MACE-MPA-0 (machine-learned potential) run on GaIrTiSr in F-43m, cubic finished: isotropic shear modulus μ (Hill approximation) = 7.73 GPa, VRH Young's modulus = 22.68 GPa, elastic stiffness c11 = 154.6 GPa, elastic stiffness c12 = 98.04 GPa, elastic stiffness c44 = 1.89 GPa, ν_VRH = 0.468
OFR2 run on Ti2PtNiAl2 in P-6m2 finished: ΔE_f = -0.7 eV/atom